{"compound": "adsorbate-free Pt (111) facet", "system": "surface Pt atom (bonded to 9 Pt, and to Al of the adsorbate; 0.1 Å above the adsorbate-free surface's top heavy atom; one of 3 alike) beside reacted AlMe3 (split into CH3Al (on Pt) and 2 × CH3 (on Pt)), coverage 0.94 × 10¹⁴ cm⁻²", "method": "r²SCAN ΔSCF on r²SCAN+rVV10 geometries", "remark": "its lab check passed, but had no case like this; other products may be lower", "BE(Pt 4f7/2) relative to the Fermi edge with single-line experimental calibration [eV]": 71.11, "Pt 4f7/2 chemical shift referenced to the substrate's own Pt 4f7/2 line [eV]": 0.05, "Pt 4f7/2 initial-state shift vs. the substrate line [eV]": -0.29, "final-state contribution to the Pt 4f7/2 core-level shift relative to the substrate peak [eV]": 0.34}